## α-cristobalite SiO₂(101) slab terminated by 4.9 single Si–OH groups per nm² of surface, etch step (*NH)2(*O)SiF + H(g) → (*NH)2SiHF + *O• (H• breaking the Si-O back bond, from the Si side; NH in place of two of the site's O neighbours), in-plane cell area of 1.63 nm²
HSE06-D3(BJ)//r²SCAN+rVV10 with a CCSD(T) cluster correction results
remark: not checked against measurements
adsorption energy E_ads before reaction (negative = exothermic): -0.04 eV
reaction energy ΔE_r (product relative to isolated reactants): 2.29 eV